amorphous phase of In-Ga-Zn-O with 1:2:1 cation stoichiometry, O atom (bonded to 3 Ga; 3.26 Å from the defect) at interstitial H (charge +1; as a hydroxyl; nearest metals Ga at 2.5 Å, Zn at 2.5 Å, Zn at 2.6 Å, In at 2.8 Å and Ga at 3.0 Å) / LAK on r2SCAN geometries (remark: such values missed their lab check; a learned potential made the glass) / ¹⁷O C_Q 6.00 MHz
amorphous In-Ga-Zn oxide (In:Ga:Zn = 1:1:2), O atom (bonded to 1 In, 1 Ga and 1 Zn; 3.54 Å from the defect) at interstitial H (charge -1; as a hydroxyl; nearest metals Zn at 2.2 Å, In at 2.4 Å, Zn at 2.4 Å, Zn at 2.7 Å and Zn at 3.0 Å) / HSE06 on r2SCAN geometries (remark: such values missed their lab check; a learned potential made the glass; it may ionize in a larger cell; metals trap two of the electrons, and in HSE06 such forms are almost never as stable as charge +1) / ¹⁷O C_Q 4.51 MHz
amorphous phase of In-Ga-Zn-O with 3:2:1 cation stoichiometry, O atom (bonded to 3 Ga; 3.07 Å from the defect) at an O vacancy (charge 0; the missing O was bonded to 2 In and 1 Ga; nearest metals In at 1.7 Å, In at 1.9 Å, Ga at 2.6 Å, Ga at 3.1 Å and Ga at 3.4 Å) / LAK on r2SCAN geometries (remark: such values missed their lab check; a learned potential made the glass) / ¹⁷O C_Q 4.76 MHz
a-InGaZnO₄ cooled at a rate of 270 × 10¹² K/s, O atom (bonded to 1 In, 2 Ga and 1 Zn; 3.34 Å from the defect) at an O vacancy with one H 2.7 Å away (charge -1; as H on metal; the missing O was bonded to 1 In, 1 Ga and 1 Zn; the metals nearest to the vacant site are In at 1.3 Å, Ga at 1.6 Å, Zn at 2.7 Å, In at 3.1 Å and Ga at 3.4 Å) / HSE06 on r2SCAN geometries (remark: such values missed their lab check; a learned potential made the glass; metals trap two of the electrons, and in HSE06 such forms are almost never as stable as charge +1) / ¹⁷O C_Q -1.62 MHz
amorphous Ga-Zn-O with Ga:Zn = 1:1, O atom (of a hydroxyl; neighbours Ga at 1.91 Å (which has 4 O), Zn at 2.03 Å (4 O), Zn at 2.12 Å (4 O); H at 1.027 Å; 1.03 Å from the defect) at interstitial H (charge -1; as a hydroxyl; nearest metals Zn at 2.5 Å, Ga at 2.5 Å, Zn at 2.5 Å, Ga at 2.6 Å and Ga at 3.0 Å) / r2SCAN (remark: such values missed their lab check; a learned potential made the glass; metals trap two of the electrons; includes a lasting rearrangement of the glass) / ¹⁷O C_Q -3.81 MHz / EFG tensor asymmetry 0.36
amorphous In-Zn-O with In:Zn = 1:3, O atom (bonded to 1 In and 3 Zn; 3.03 Å from the defect) at an O vacancy holding one H (charge -1; as H on metal; the missing O was bonded to 1 In and 3 Zn; nearest metals Zn at 1.5 Å, Zn at 1.9 Å, In at 2.2 Å, Zn at 2.7 Å and Zn at 2.9 Å) / HSE06 on r2SCAN geometries (remark: such values missed their lab check; a learned potential made the glass; it may ionize in a larger cell; metals trap two of the electrons, and in HSE06 such forms are almost never as stable as charge +1; the sign means little, as η is near 1) / ¹⁷O C_Q -2.92 MHz
amorphous phase of In-Ga-Zn-O with 5:1:3 cation stoichiometry, O atom (bonded to 2 In and 2 Zn; 2.92 Å from the defect) at interstitial H (charge -1; as H on metal; nearest metals In at 1.8 Å, In at 1.9 Å, Zn at 2.8 Å, Ga at 2.9 Å and Zn at 3.2 Å) / r2SCAN (remark: such values missed their lab check; a learned potential made the glass; usually not the lowest form at this charge; the sign means little, as η is near 1) / ¹⁷O C_Q 2.37 MHz / EFG tensor asymmetry 0.95
amorphous In-Ga oxide (In:Ga = 2:1), O atom (bonded to 2 In and 1 Ga; to 3 In and 1 Ga without the defect; 3.79 Å from the defect) at an O vacancy holding one H (charge +1; as H on metal; the missing O was bonded to 4 In; nearest metals In at 2.0 Å, In at 2.3 Å, In at 2.4 Å, In at 2.5 Å and In at 3.3 Å) / LAK on r2SCAN geometries (remark: such values missed their lab check; a learned potential made the glass; includes a lasting rearrangement of the glass) / ¹⁷O C_Q 5.01 MHz
amorphous phase of In-Ga-Zn-O with 4:1:1 cation stoichiometry, O atom (bonded to 3 In and 1 Zn at 2.08 to 2.27 Å), defect-free, quenched sample 5 / LAK on r2SCAN geometries (remark: such values missed their lab check; a learned potential made the glass) / ¹⁷O C_Q -2.14 MHz
Ga₂O₃ (amorphous), O atom (bonded to 4 Ga at 1.87 to 2.18 Å), defect-free, quenched sample 8 / r2SCAN with semicore states (remark: such values missed their lab check; a learned potential made the glass) / ¹⁷O C_Q 2.95 MHz
amorphous In2O3, O atom (bonded to 4 In; 2.84 Å from the defect) at interstitial H (charge -1; as a hydroxyl; nearest metals In at 2.5 Å, In at 2.6 Å, In at 2.7 Å, In at 2.8 Å and In at 2.9 Å) / r2SCAN (remark: such values missed their lab check; a learned potential made the glass; it may ionize in a larger cell; metals trap two of the electrons, and in HSE06 such forms are almost never as stable as charge +1; includes a lasting rearrangement of the glass) / ¹⁷O C_Q -2.98 MHz / EFG tensor asymmetry 0.83
amorphous Ga-Zn-O with Ga:Zn = 2:1, O atom (bonded to 2 Ga and 1 Zn at 1.82 to 2.11 Å), defect-free, quenched sample 3 / LAK on r2SCAN geometries (remark: such values missed their lab check; a learned potential made the glass) / ¹⁷O C_Q 5.27 MHz
amorphous Ga-Zn-O with Ga:Zn = 5:1, O atom (bonded to 2 Ga; to 3 Ga without the defect; 2.43 Å from the defect) at an O vacancy (charge 0; the missing O was bonded to 3 Ga; nearest metals Ga at 1.5 Å, Ga at 1.5 Å, Ga at 2.4 Å, Ga at 2.9 Å and Ga at 3.3 Å) / HSE06 on r2SCAN geometries (remark: such values missed their lab check; a learned potential made the glass; the sign means little, as η is near 1) / ¹⁷O C_Q 5.17 MHz
amorphous In-Ga-Zn oxide (In:Ga:Zn = 1:4:1), O atom (bonded to 2 Ga and 1 Zn at 1.83 to 2.03 Å), defect-free, quenched sample 7 / r2SCAN with semicore states (remark: such values missed their lab check; a learned potential made the glass) / ¹⁷O C_Q 5.02 MHz
amorphous In-Zn oxide (In:Zn = 1:2), O atom (bonded to 2 In and 2 Zn at 1.92 to 2.26 Å), defect-free, quenched sample 6 / LAK on r2SCAN geometries (remark: such values missed their lab check; a learned potential made the glass) / ¹⁷O C_Q 2.19 MHz
amorphous In-Ga oxide (In:Ga = 1:1), O atom (bonded to 1 In and 2 Ga; 2.96 Å from the defect) at interstitial H (charge -1; as a hydroxyl; nearest metals Ga at 2.4 Å, In at 2.7 Å, In at 2.8 Å, Ga at 3.0 Å and Ga at 3.1 Å) / r2SCAN (remark: such values missed their lab check; a learned potential made the glass; it may ionize in a larger cell; metals trap two of the electrons, and in HSE06 such forms are almost never as stable as charge +1) / ¹⁷O C_Q 4.27 MHz / EFG tensor asymmetry 0.36
amorphous phase of In-Ga-Zn-O with 3:1:1 cation stoichiometry, O atom (bonded to 3 In and 1 Zn; 3.50 Å from the defect) at an O vacancy with one H 2.8 Å away (charge -1; as H on metal; the missing O was bonded to 3 In; the metals nearest to the vacant site are In at 1.6 Å, In at 1.8 Å, In at 2.3 Å, In at 3.2 Å and Ga at 3.6 Å) / HSE06 on r2SCAN geometries (remark: such values missed their lab check; a learned potential made the glass; it may ionize in a larger cell; metals trap two of the electrons, and in HSE06 such forms are almost never as stable as charge +1) / ¹⁷O C_Q 3.45 MHz
amorphous phase of In-Ga-Zn-O with 2:3:1 cation stoichiometry, O atom (neighbours Ga at 1.90 Å (which has 4 O), Zn at 2.03 Å (4 O), In at 2.08 Å (4 O), In at 2.41 Å (5 O); 2.58 Å from the defect) at an O vacancy (charge +2; the missing O was bonded to 4 In; nearest metals In at 2.0 Å, In at 2.3 Å, In at 2.3 Å, In at 2.4 Å and Ga at 3.8 Å) / r2SCAN (remark: such values missed their lab check; a learned potential made the glass; includes a lasting rearrangement of the glass) / ¹⁷O C_Q -3.62 MHz / EFG tensor asymmetry 0.57
amorphous Ga-Zn oxide (Ga:Zn = 1:5), O atom (bonded to 4 Zn; 2.76 Å from the defect) at interstitial H (charge -1; as H on metal; nearest metals Zn at 1.7 Å, Zn at 1.7 Å, Zn at 2.2 Å, Zn at 2.8 Å and Zn at 3.4 Å) / r2SCAN (remark: such values missed their lab check; a learned potential made the glass; usually not the lowest form at this charge) / ¹⁷O C_Q -1.83 MHz / EFG tensor asymmetry 0.79
amorphous In-Ga-O with In:Ga = 1:5, O atom (bonded to 2 In and 1 Ga; 3.70 Å from the defect) at interstitial H (charge +1; as a hydroxyl; nearest metals Ga at 2.4 Å, Ga at 2.5 Å, Ga at 2.9 Å, In at 3.0 Å and Ga at 3.1 Å) / LAK on r2SCAN geometries (remark: such values missed their lab check; a learned potential made the glass; includes a lasting rearrangement of the glass) / ¹⁷O C_Q 4.68 MHz
amorphous phase of In-Ga-Zn-O with 1:3:6 cation stoichiometry, O atom (bonded to 1 Ga and 2 Zn at 1.81 to 1.98 Å), defect-free, quenched sample 6 / LAK on r2SCAN geometries (remark: such values missed their lab check; a learned potential made the glass) / ¹⁷O C_Q 3.87 MHz
amorphous In-Ga-Zn oxide (In:Ga:Zn = 3:1:2), O atom (bonded to 2 In, 1 Ga and 1 Zn; 3.41 Å from the defect) at two interstitial H from a split H2 (charge 0; as one H on metal and a hydroxyl; the metals nearest to either H are Zn at 1.6 Å, Zn at 1.9 Å, Ga at 2.3 Å, Zn at 2.5 Å and In at 2.7 Å) / HSE06 on r2SCAN geometries (remark: such values missed their lab check; a learned potential made the glass; includes a lasting rearrangement of the glass) / ¹⁷O C_Q 3.36 MHz
amorphous In-Zn oxide (In:Zn = 2:1), O atom (bonded to 3 In and 1 Zn; 2.84 Å from the defect) at interstitial H (charge +1; as a hydroxyl; nearest metals In at 2.6 Å, In at 2.7 Å, In at 2.8 Å, In at 2.9 Å and In at 3.0 Å) / r2SCAN (remark: such values missed their lab check; a learned potential made the glass; the sign means little, as η is near 1) / ¹⁷O C_Q -3.14 MHz / EFG tensor asymmetry 0.96
amorphous phase of In-Ga-Zn-O with 10:1:1 cation stoichiometry, O atom (bonded to 4 In; 3.38 Å from the defect) at an O vacancy (charge 0; the missing O was bonded to 3 In and 1 Zn; nearest metals In at 2.1 Å, In at 2.1 Å, Zn at 2.6 Å, In at 2.9 Å and Zn at 3.7 Å) / r2SCAN (remark: such values missed their lab check; a learned potential made the glass; the sign means little, as η is near 1) / ¹⁷O C_Q -2.56 MHz / EFG tensor asymmetry 0.93